At the r2SCAN level, Mg2CaPAs [#156] shows a volume of 22.4 Å³/atom.